## Hf5ZrC4 in C2/m, interstitial Al
r2SCAN results
E_bind (single Al interstitial): -2.46 eV
insertion voltage for a single Al atom: -0.82 V
lattice volume expansion due to a single aluminum interstitial: 18.0 Å³
Δμ_tot of the cell upon incorporation of a single Al atom: 0.00 μ_B